Simulation summary

## Ru(0001) (clean surface), reaction CH3S* + H2 → MeSH + H* at a full inhibitor layer of methanethiol (bound by MeSH → CH3S* + ½ H2; 6.3 per nm²), 10 Pa gas pressure, 1.57 nm² cell
transition-state theory on rev-vdW-DF2//r2SCAN+rVV10 results
remark: r2SCAN+rVV10 missed its lab check on layers' densities and losses; the loss may only thin the layer
log10(net TOF / s⁻¹) at 150 °C, without competing reactions: -9.9
log10(net TOF / s⁻¹) at 250 °C, without competing reactions: -6.6
log10(net TOF / s⁻¹) at 350 °C, without competing reactions: -4.5
log10(net TOF / s⁻¹) at 450 °C, without competing reactions: -2.9

## β-Si3N4(0001) with 6.0 OH and 6.0 NH per nm², carrying the product of O-H* + Ru(cymene)(chd) → O-Ru(cymene)(chd·H)*, reaction Ru(cymene)(chd·H)* + H2 → RuH(cymene)* + chd·H2, 1.50 nm² cell, gas at 10 Pa
transition-state theory on r2SCAN+rVV10 results
remark: not checked against measurements; a lower path may exist; the saddle may be that of another motion; the slab has a lower form
activation energy of the reaction from the adsorbed state, from the local Arrhenius slope at 250 °C: 0.65 eV
log10 of the attempt frequency for reaction from the adsorbed state in s⁻¹ at 250 °C: 13.2
log10 k_fwd (k_fwd in s⁻¹, adsorbed reactant) at 250 °C: 7.0
log10 of the reverse rate constant in s⁻¹ at 250 °C: 5.7
log10 of the reactive sticking coefficient at 250 °C: -6.2

## amorphous SiO₂ with 4.1 OH/nm², Mo(CO)6 adsorbed on a full inhibitor layer of (dimethylamino)dimethyl(octyl)silane (bound by SiMe2(nOct)(NMe2) + H* → SiC10H23* + C2H7N; 2.8 per nm²), lateral cell area: 1.45 nm²
r2SCAN+rVV10 results
remark: not checked against measurements; one patch of a glass that a learned potential made; the slab has a lower form
molecular adsorption energy (negative if bound): -0.76 eV

## bare Co(0001), reaction C4H10O3P* + H2 → BuPO3H2 + H* at a full inhibitor layer of butylphosphonic acid (bound by BuPO3H2 → PC4H10O3* + ½ H2; 5.4 per nm²), 1.47 nm² cell, gas at 10 Pa
transition-state theory on optB88-vdW//r2SCAN+rVV10 results
remark: r2SCAN+rVV10 missed its lab check on layers' densities and losses; the loss may only thin the layer
log10(net TOF / s⁻¹) at 150 °C, without competing reactions: -10.1
log10(net TOF / s⁻¹) at 250 °C, without competing reactions: -6.8
log10(net TOF / s⁻¹) at 350 °C, without competing reactions: -5.2
log10(net TOF / s⁻¹) at 450 °C, without competing reactions: -4.1

## TiN(100) (clean surface), MoCl5 adsorbed on a full inhibitor layer of benzaldehyde (bound by benzaldehyde → benzaldehyde*; 2.2 per nm²), 10 Pa gas pressure, 1.78 nm² cell
transition-state theory on r2SCAN+rVV10 results
remark: not checked against measurements; with estimated vibrations
base-10 logarithm of the equilibrium fractional coverage of the intact adsorbate at 400 °C, without reactions: 0.0

## (0001) surface of wurtzite CoO bearing 5.7 bridging OH groups per square nanometre, representing cobalt native oxide, HfCl4 adsorbed on a full inhibitor layer of acetylacetone (enol) (bound by Hacac + OH* → C5H7O2* + H2O; 2.8 per nm²), less one molecule per cell,, lateral cell area: 1.40 nm²
r2SCAN+rVV10 results
remark: not checked against measurements; includes a rearrangement of the surface
molecular adsorption energy (negative if bound): -3.47 eV

## Cu(110) (clean surface), reaction Ru(EtCp)2 → Ru(EtCp)* + EtCp* (Ru(EtCp)2 = bis(ethylcyclopentadienyl)ruthenium), 10 Pa gas pressure, 1.08 nm² cell
transition-state theory on r2SCAN+rVV10 results
remark: this method missed its lab check on sticking probabilities; crowded by its periodic images; the saddle covers only part of the step; with estimated vibrations
log10 of the attempt frequency for reaction from the adsorbed state in s⁻¹ at 250 °C: 12.4
log10 k_fwd (k_fwd in s⁻¹, adsorbed reactant) at 250 °C: 3.1

## amorphous MoO3 with 4.1 OH per nm² (a model of molybdenum's native oxide), reaction O-H* + Ru(tmm)(CO)3 → O-Ru(CO)3(tmm·H)* (Ru(tmm)(CO)3 = tricarbonyl(trimethylenemethane)ruthenium) at a full inhibitor layer of bis(dimethylamino)dimethylsilane (bound by SiMe2(NMe2)2 + H* → SiC4H12N* + C2H7N; 2.0 per nm²), 1.46 nm² cell
rev-vdW-DF2//r2SCAN+rVV10 results
remark: not checked against measurements; one patch of a glass that a learned potential made
ΔE, separated reactants → adsorbed products: 0.13 eV

## amorphous Ta₂O₅ with 4.7 OH per nm², carrying the product of O-H* + MoOF₄ → O-MoOF₃* + HF, reaction MoOF3* + H2 → MoHOF2* + HF, 10 Pa gas pressure, 1.27 nm² cell
transition-state theory on r2SCAN+rVV10 results
remark: not checked against measurements; one patch of a glass that a learned potential made; the precursor's own reaction is doubtful; the slab has a lower form; with estimated vibrations
kB T² d ln k_des/dT for the gaseous product at 250 °C: 0.39 eV
base-10 logarithm of the Arrhenius A factor for release of the gaseous product from the surface, in s⁻¹, at 250 °C: 16.0
common logarithm of k_des in s⁻¹ for the volatile product at 250 °C: 12.2

## amorphous HfO₂ with 6.7 OH/nm², reaction O-H* + HfCpCl3 → O-Hf(C5H5)Cl2* + HCl (HfCpCl3 = trichloro(cyclopentadienyl)hafnium) at a full inhibitor layer of acetic acid (bound by AcOH + OH* → C2H3O2* + H2O; 6.7 per nm²), less one molecule per cell,, lateral cell area: 1.19 nm²
HSE06-D3(BJ)//r2SCAN+rVV10 results
remark: not checked against measurements; a surface atom is drawn up, over an unknown barrier; one patch of a glass that a learned potential made
ΔE, separated reactants → adsorbed products: 0.73 eV
reaction energy from the separated reactants to the separated products: 1.10 eV

## NiSi(010) (bare, space group Pnma, shortest axis b), reaction [C6H5N]H* + Hf(NMe2)4 → [C6H5N]Hf(NMe2)3* + HNMe2 (Hf(NMe2)4 = tetrakis(dimethylamido)hafnium) at a full inhibitor layer of aniline (bound by aniline → C6H6N* + H*; 2.7 per nm²), less one molecule per cell,, lateral cell area: 1.13 nm²
r2SCAN+rVV10 results
remark: the slab has a lower form
transition-state Bader charge of the reacting H atom: 0.48 e
transition-state Bader charge of the reacting Hf atom: 2.38 e

## Si(100)-(2×1), with one OH and one H on each dimer, and every OH on the same side of the row, reaction Si-H* + RuCp2 → Si-Ru(C5H5)* + CpH (with further changes of bonds; RuCp2 = bis(cyclopentadienyl)ruthenium), 1.18 nm² cell, gas at 10 Pa
transition-state theory on HSE06-D3(BJ)//r2SCAN+rVV10 results
remark: r2SCAN+rVV10 missed its lab check on sticking probabilities
log10 k_fwd (k_fwd in s⁻¹, adsorbed reactant) at 250 °C: -10.1

## W(110), with half a layer of O in threefold hollows (2×1), reaction HfCl4 → HfCl3* + Cl* at a full inhibitor layer of aniline (bound by aniline → C6H6N* + ½ H2; 3.5 per nm²), 1.70 nm² cell
r2SCAN+rVV10 results
remark: not checked against measurements; the top may be a constrained point on the way into the layer
ΔE‡ relative to the separated reactants: 0.91 eV
reaction barrier from the adsorbed state: 1.36 eV

## bare Mo(110), reaction MoO2Cl2 → MoO2Cl* + Cl* at a full inhibitor layer of (dimethylamino)dimethyl(octyl)silane (bound by SiMe2(nOct)(NMe2) → SiC12H28N* + ½ H2; 2.6 per nm²), 1.54 nm² cell, gas at 10 Pa
transition-state theory on rev-vdW-DF2//r2SCAN+rVV10 results
remark: not checked against measurements; from a constrained structure, not a true saddle; the adsorbed precursor is ionized, so this holds only at about one per cell; the inhibitors move aside, over an unknown barrier; the top may be a constrained point on the way into the layer; with estimated vibrations
log10 k_fwd (k_fwd in s⁻¹, adsorbed reactant) at 400 °C: -1.0

## (0001)-oriented wurtzite ZnO with a hydroxyl-terminated surface carrying 5.6 bridged OH groups/nm², reaction Ru(dmbd)(CO)3 → RuC9H10O3* (in which the surface's O-H bond parts; Ru(dmbd)(CO)3 = tricarbonyl(2,3-dimethylbutadiene)ruthenium), 10 Pa gas pressure, 1.08 nm² cell
transition-state theory on HSE06-D3(BJ)//r2SCAN+rVV10 results
remark: r2SCAN+rVV10 missed its lab check on sticking probabilities; a lower, reacted state exists; the polar slab has an unscreened field; the product can fall back, so it assumes a further step that takes 1 s
log10(net TOF / s⁻¹) at 150 °C, without competing reactions: -0.8
log10(net TOF / s⁻¹) at 250 °C, without competing reactions: -3.8
log10(net TOF / s⁻¹) at 350 °C, without competing reactions: -5.9
log10(net TOF / s⁻¹) at 450 °C, without competing reactions: -7.4

## amorphous Al₂O₃ with 7.2 OH/nm², bis(acetylacetonato)dioxomolybdenum adsorbed on a full inhibitor layer of (dimethylamino)trimethylsilane (bound by SiMe3(NMe2) + H* → SiC3H9* + C2H7N; 2.7 per nm²), lateral cell area: 1.11 nm²
r2SCAN+rVV10 results
remark: one patch of a glass that a learned potential made; the slab has a lower form
shortest distance from the molecule's O to the surface's H: 2.08 Å
elevation of the precursor's Mo above the highest non-hydrogen atom of the undisturbed layer: 0.1 Å
net Bader charge of the adsorbed molecule: -0.02 e